Calculated properties

the (010) ordered Ge0.125Si0.875 surface (space group Cmm2) (H-capped slab of thickness 4.7 Å) was studied in DFT-LDA, where its ionisation energy equals 5.21 eV.
the (11-20) InAlS3 surface (space group R3c) (film 12.6 angstroms in thickness) was studied in PBE+D3, where its ionisation energy equals 6.11 eV.
Within rev-vdW-DF2, a freestanding sheet of SnSb2Te4 (space group R-3m) (2-layer-thick film) is found to have an ionisation energy of 4.88 eV.
Within DFT (PBEsol), a Sc-for-Cr substitution in a sheet of GeCrTe3 (1 out of 6) is found to have an ionisation energy of 5.02 eV.
the (010) In3Al2P4Sb surface (space group Cm) (film 4.1 angstroms in thickness) was studied in DFT (PBEsol), where its ionisation energy equals 5.52 eV.
the (11-20) PbZnSSe surface (space group P3m1) (film 3.9 angstroms in thickness) was studied in DFT-LDA (remark: doubtful: the cells may differ in a second way, such as a distortion that only some of them made, so their differences needn't come from the stated change), where its ionisation energy equals 5.39 eV.
Within r2SCAN meta-GGA, the (110) surface of CaC2-I (space group I4/mmm) (8.1 Å film) is found to have an ionisation energy of 5.15 eV.
the (11-20) rhombohedral LiNbO3 surface (space group R3c) (film 10.3 angstroms in thickness) was studied in DFT (PBE), where its ionisation energy equals 6.93 eV.